Compound & Space group & Functional & Highest polar longitudinal frequency [cm-1] \\
\hline
rhombohedral NaCeSe$_{2}$ & #166 & r2SCAN+rVV10 and HSE06 & 220 \\